DFT results

Crystal & Space group & System & Method & Remark & Result & expt. \\
\hline
PbZnTe2 & No. 160 & -2% (0001) biaxial strain & optB88-vdW & - & harmonic average of the effective mass of holes over crystal directions 0.407 m_e & - \\
CN & No. 58 & under 8 GPa pressure & DFT (PBEsol) & - & harmonic average of the effective mass of holes over crystal directions 0.670 m_e & - \\
cadmium silicon diphosphide chalcopyrite & - & ε_[110] = -0.8%, uniaxial & vdW-DF-cx & - & harmonic average of the effective mass of holes over crystal directions 0.275 m_e & unstrained CdSiP2 (chalcopyrite, I-42d): hole mass 0.7 m_e \\
PdSeBr & No. 12 & - & vdW-DF-cx & - & harmonic average of the effective mass of holes over crystal directions 2.010 m_e & - \\
Na2MgCdF6 & No. 146 & - & r2SCAN meta-GGA & doubtful & harmonic average of the effective mass of holes over crystal directions 5.879 m_e & - \\
Mg3TeSe2 & No. 71 & +1% (010) biaxial strain & DFT (PBEsol) & - & harmonic average of the effective mass of holes over crystal directions 0.477 m_e; strain-induced change in total energy 1.665 meV/atom; average in-plane stress (tensile positive) 1.219 GPa & - \\
MgCd6S7 & R3m & +1.5% biaxial strain in the (0001) plane, other dimensions held & DFT (PBEsol) & - & harmonic average of the effective mass of holes over crystal directions 0.391 m_e; strain-induced change in total energy 3.980 meV/atom; average in-plane stress (tensile positive) 1.962 GPa & - \\
CdMg4S3Te2 & No. 44 & - & HLE17 & - & harmonic average of the effective mass of holes over crystal directions 0.724 m_e & - \\
C6N6O3 & No. 4 & under 6 GPa pressure & r2SCAN+D3(BJ) & doubtful & harmonic average of the effective mass of holes over crystal directions 2.925 m_e & - \\
C6H5BrN2 & No. 2 & under 2 GPa pressure & HSE06+D3 & doubtful & harmonic average of the effective mass of holes over crystal directions 3.249 m_e & - \\
KAu2P & No. 122 & -0.75% (001) biaxial strain & vdW-DF-C09 & - & harmonic average of the effective mass of holes over crystal directions 0.258 m_e & - \\
β-CuCNS & No. 160 & under uniaxial strain of +1.6% in the [11-20] direction, other dimensions fixed & DFT (PBEsol) & - & harmonic average of the effective mass of holes over crystal directions 0.651 m_e; strain-induced change in total energy 0.633 meV/atom; uniaxial normal stress (compression negative) 0.941 GPa & - \\
Ca4Bi2O & I4/mmm & +0.5% uniaxial strain along [100] & DFT (PBEsol) & - & harmonic average of the effective mass of holes over crystal directions 0.177 m_e; strain-induced change in total energy 0.134 meV/atom; uniaxial normal stress (compression negative) 0.438 GPa & - \\
Ba2GeS3 & C2/c & - & DFT (PBEsol) & doubtful & harmonic average of the effective mass of holes over crystal directions 1.416 m_e & - \\
BaZrHf2O7 & No. 5 & keeping the BaZrTi2O7 lattice & SCAN+rVV10 & - & harmonic average of the effective mass of holes over crystal directions 2.180 m_e & - \\
Na2BaPb2Te4 & No. 12 & - & AM05 & - & harmonic average of the effective mass of holes over crystal directions 0.249 m_e & - \\
Se3Te2 & No. 9 & +3.6% (001) biaxial strain & rev-vdW-DF2 & - & harmonic average of the effective mass of holes over crystal directions 0.798 m_e; average in-plane stress (tensile positive) 0.331 GPa & - \\
Al2S3 & I41md & on the lattice of Al2Se3 & mBJ+SOC & doubtful & harmonic average of the effective mass of holes over crystal directions 4.199 m_e & - \\
Ba2PbS3 & P-3m1 & - & GLLB-SC & doubtful & harmonic average of the effective mass of holes over crystal directions 1.066 m_e & - \\
C10H12O8 & No. 2 & under 6 GPa pressure & rVV10 & - & harmonic average of the effective mass of holes over crystal directions 3.249 m_e & - \\
Ca2SiS4 & P21/m & - & optB88-vdW & - & harmonic average of the effective mass of holes over crystal directions 0.709 m_e & - \\
InScN2 & Pmc21 & - & TPSS & - & harmonic average of the effective mass of holes over crystal directions 1.603 m_e & - \\
Mg2HgZn2Te5 & No. 160 & - & DFT (PBEsol) & - & harmonic average of the effective mass of holes over crystal directions 0.185 m_e & - \\
KVN2 & No. 227 & - & DFT-LDA & doubtful & harmonic average of the effective mass of holes over crystal directions 0.254 m_e & - \\
K2Li2HfS4 & No. 12 & - & HISS & doubtful & harmonic average of the effective mass of holes over crystal directions 0.733 m_e & - \\
MgCd2Cl6 & No. 12 & - & r2SCAN+rVV10 & - & harmonic average of the effective mass of holes over crystal directions 1.656 m_e & - \\
tetragonal tungstic oxide & No. 129 & under +2.25% shear between [100] and [001] & r2SCAN meta-GGA & doubtful & harmonic average of the effective mass of holes over crystal directions 1.616 m_e & - \\
Cd2ZnS2Se & No. 156 & under 4.5 GPa pressure & r2SCAN meta-GGA & - & harmonic average of the effective mass of holes over crystal directions 0.373 m_e & - \\
LiLa2O3H & No. 71 & under +3% shear between [100] and [010] & r2SCAN meta-GGA & - & harmonic average of the effective mass of holes over crystal directions 0.974 m_e; strain-induced change in total energy 2.215 meV/atom; τ 1.907 GPa & - \\
Mg2LaZnSb3 & No. 194 & - & v2-sregTM & - & harmonic average of the effective mass of holes over crystal directions 0.148 m_e & - \\
CIAs & No. 59 & - & rev-vdW-DF2 & - & harmonic average of the effective mass of holes over crystal directions 1.288 m_e & - \\
C13H6S12 & No. 2 & under 0.5 GPa pressure & WC & - & harmonic average of the effective mass of holes over crystal directions 1.152 m_e & - \\